Calculated properties

With r²SCAN, we obtain for Be$_{3}$Hg$_{2}$SSe$_{4}$ (R3m) (remark: doubtful: the gap is so narrow that the bands may be inverted) a directional harmonic mean hole mass ⟨1/m$_{h}$*⟩⁻¹ of 0.189 m_0.
With vdW-DF3-opt1, we obtain for AlGaO$_{2}$Cl$_{2}$ (Pmm2) (remark: doubtful) a directional harmonic mean hole mass ⟨1/m$_{h}$*⟩⁻¹ of 1.930 m_0.
Calculations on LaMoN$_{3}$ (Cmcm) with r2SCAN+SOC (remark: doubtful) yield a directional harmonic mean hole mass ⟨1/m$_{h}$*⟩⁻¹ of 1.310 m_0.
Calculations on KYIn$_{2}$I$_{2}$Cl$_{4}$ (P1) with r²SCAN yield a directional harmonic mean hole mass ⟨1/m$_{h}$*⟩⁻¹ of 1.043 m_0 and a max. Γ phonon freq. (computed cell) of 253.4 cm^-1.
With r²SCAN, we obtain for Ca2HgZnTe4 (R3m) a directional harmonic mean hole mass ⟨1/m$_{h}$*⟩⁻¹ of 0.249 m_0.
Calculations on BeZn$_{5}$S$_{4}$Te$_{2}$ (P3m1) with r²SCAN yield a directional harmonic mean hole mass ⟨1/m$_{h}$*⟩⁻¹ of 0.350 m_0.
With HSE06, we obtain for RbBiSeTe (R3m) (remark: doubtful) a directional harmonic mean hole mass ⟨1/m$_{h}$*⟩⁻¹ of 1.271 m_0.
Calculations on AgAlSTe (I2$_{1}$2$_{1}$2$_{1}$) with PBEsol yield a directional harmonic mean hole mass ⟨1/m$_{h}$*⟩⁻¹ of 0.475 m_0.
With BEEF-vdW, we obtain for ordered SnS$_{1.25}$Se$_{0.75}$ (P3m1) (remark: doubtful: it relaxed to a cell whose proportions differ from the given one's by over 8%) a directional harmonic mean hole mass ⟨1/m$_{h}$*⟩⁻¹ of 0.751 m_0.
Calculations on BeCd$_{3}$Se$_{2}$Te$_{2}$ (Pmm2) with TM yield a directional harmonic mean hole mass ⟨1/m$_{h}$*⟩⁻¹ of 0.233 m_0.
Calculations on Cs$_{4}$SiCN$_{4}$ (C2/m) with r²SCAN (remark: doubtful) yield a directional harmonic mean hole mass ⟨1/m$_{h}$*⟩⁻¹ of 3.051 m_0.
Calculations on BaPb2SnTe4 (P4/mmm) with optB88-vdW yield a directional harmonic mean hole mass ⟨1/m$_{h}$*⟩⁻¹ of 0.223 m_0.
Calculations on RbIn4I5 (I4/m) with r²SCAN yield a directional harmonic mean hole mass ⟨1/m$_{h}$*⟩⁻¹ of 0.527 m_0.
With LAK, we obtain for In2GaP2Sb (I-4m2) a directional harmonic mean hole mass ⟨1/m$_{h}$*⟩⁻¹ of 0.156 m_0.
With TASK, we obtain for Ag$_{3}$NbSe$_{4}$ (P$\bar{4}$3m) a directional harmonic mean hole mass ⟨1/m$_{h}$*⟩⁻¹ of 0.694 m_0.
Calculations on MgCd5S4TeSe (Cm) with WC (remark: doubtful) yield a directional harmonic mean hole mass ⟨1/m$_{h}$*⟩⁻¹ of 0.372 m_0.